First-principles data

Q: What does r2SCAN meta-GGA give for Mg4Pd15Sb (P4/mmm)?
A: The avg. Bader charge (Mg) is 1.62 e, the avg. Bader charge (Pd) is -0.48 e and the avg. Bader charge (Sb) is 0.70 e.

Q: What does r2SCAN meta-GGA give for Sc2MgIn intermetallic (Pmmm)?
A: The mean Sc Bader volume is 15.9 Å3, the mean Mg Bader volume is 20.2 Å3 and the mean In Bader volume is 37.1 Å3.

Q: What does r2SCAN meta-GGA give for the strontium lanthanum aluminum oxide Sr2LaAl2O7 (I4/mmm)?
A: The CIELAB lightness L* is 24, the CIELAB a* (+ red, − green) is -1, the yellowness (b*) is -8 and the CIE 1976 a,b chroma is 8.

Task: estimate the r2SCAN meta-GGA result for the 119Sn Mössbauer spectrum of Ni3Pd3Sn2 intermetallic (Pmmm).
Answer: Sn isomer shift δ (vs. CaSnO3 or SnO2) 1.54 mm/s, electric quadrupole splitting at the tin nucleus 0.05 mm/s, EFG tensor eigenvalue Vzz for Sn -0.57 ×10²¹ V/m² and quadrupole asymmetry parameter for tin 0.78

Q: What does r2SCAN meta-GGA give for Sr2Ca3Ag2 intermetallic (C2/m)?
A: The stiffness matrix element C11 is 29.0 GPa, the stiffness matrix element C12 is 20.0 GPa, the stiffness matrix element C13 is 16.7 GPa, the stiffness matrix element C22 is 32.8 GPa, the stiffness matrix element C23 is 19.5 GPa and the stiffness matrix element C33 is 28.8 GPa.

Task: estimate the r2SCAN meta-GGA result for Al3Cu2NiHf2Sc (Amm2).
Answer: magnitude of CQ(Hf) 1252 MHz, position of the highest-frequency peak in the hafnium NQR spectrum 264 MHz, EFG tensor eigenvalue Vzz for Ni -2.92 ×10²¹ V/m², quadrupole asymmetry parameter for nickel 0.29, magnitude of CQ(Ni) 11.4 MHz and position of the highest-frequency peak in the nickel NQR spectrum 5.80 MHz

Task: estimate the r2SCAN meta-GGA result for the calcium magnesium copper germanide CaMgCu2Ge2 (P-3m1).
Answer: average imaginary part of the interband relative permittivity (800–2500 nm) 20

Task: estimate the r2SCAN meta-GGA result for Au2ZnSn intermetallic (Pmmn).
Answer: density of states at the Fermi level 0.32 per eV per atom

Q: What does r2SCAN+rVV10 shifted to the HSE06 gap give for C2H6KNO4S2 (P21/c)?
A: The direct absorption onset at α = 1 μm⁻¹ is 7.79 eV, the theoretical E_onset − Eg is 0.55 eV, the direct absorption onset at α = 10 μm⁻¹ is 8.46 eV, the α_dir(589 nm) is 0.00 per μm and the theoretical maximum power conversion efficiency of a 0.5 μm thick solar cell from direct absorption is 0.0 %.

Q: What does r2SCAN+U give for the chromium titanium oxide Cr2TiO5 (Cmcm)?
A: The stiffness matrix element C11 is 410 GPa, the stiffness matrix element C12 is 113 GPa, the stiffness matrix element C13 is 118 GPa, the stiffness matrix element C22 is 294 GPa, the stiffness matrix element C23 is 104 GPa and the stiffness matrix element C33 is 364 GPa.

Task: estimate the r2SCAN+rVV10 result for the cesium potassium hydride Cs2K3H5 (C2/m).
Answer: energy separation ΔE to the next valence band 0.17 eV

Q: What does r2SCAN+SOC give for the barium scandium telluride BaSc2Te4 (Cmcm)?
A: The r2SCAN-calculated gap including spin-orbit effects is 0.16 eV.

Task: estimate the r2SCAN meta-GGA result for the molybdenum nickel phosphide Mo9Ni7P6 (P-1).
Answer: enthalpy of formation -0.5 eV/atom

Task: estimate the HSE06 hybrid DFT result for the cobalt scandium fluoride CoScF5 (C2/c).
Answer: maximum absolute local magnetic moment on Co (atomic-sphere integration) 2.61 μ_B

Q: What does r2SCAN+rVV10 give for C10H8N2O (P-1)?
A: The EFG tensor eigenvalue Vzz for O is 14.4 ×10²¹ V/m², the quadrupole asymmetry parameter for oxygen is 0.09, the magnitude of CQ(O) is 8.90 MHz and the position of the highest-frequency peak in the oxygen NQR spectrum is 2.67 MHz.

Task: estimate the r2SCAN+rVV10 result for the cesium cerium yttrium selenide Cs3CeY3Se8 (R-3m).
Answer: Se 4p PDOS per atom integrated over occupied states 4.8 and mean energy of the filled selenium 4p states measured from the valence band edge -1.32 eV